Computed values

B3PW91 run on Bi4S7Sn (No. 8), uniaxial strain ∥ [100]: -4.5% finished: calculated min. direct gap = 1.181 eV